According to DFT (PBEsol), ordered Sn0.25Si0.75 in Cm (remark: doubtful: the gap is so narrow that the bands may be crossed or inverted) has a calculated energy band gap of 0.05 eV.